Computed values

monoclinic SnGeSi (C2/m) was studied in HSE06, where its calculated smallest valence-to-conduction band gap at the same k-point equals 0.839 eV. Within r2SCAN0, trigonal Mg₂CdZn₃S₆ (P3m1) is found to have a calculated smallest valence-to-conduction band gap at the same k-point of 4.119 eV. orthorhombic Ga₅AlN₆ (Cmmm) ((001) plane strained biaxially by +2%) was studied in MS-B86bl, where its calculated smallest valence-to-conduction band gap at the same k-point equals 1.033 eV. trigonal ScCu₂GaO₄ (P-3m1) ((0001) plane strained biaxially by +2.25%) was studied in RS-DDH, where its calculated smallest valence-to-conduction band gap at the same k-point equals 3.385 eV.